IrPSe in P213, cubic
functional: HSE06 hybrid DFT
theoretical direct band gap: 2.73 eV
theoretical electronic band gap Eg with SOC included: 2.22 eV

(101)-oriented Y4CN surface in Imma, orthorhombic
functional: r2SCAN+rVV10
WF: 3.89 eV

U2RhGe2 in C2/m
functional: r2SCAN meta-GGA
theoretical band-gap energy: 0.00 eV

Cd3Te2Se in Cc, monoclinic, Br_Se defect
functional: a hydrogen-like model (on r2SCAN+rVV10's band mass)
remark: a hydrogen-like estimate
donor level below the CBM: 0.01 eV
deepest defect transition level, from the nearer of the VBM and CBM: 0.01 eV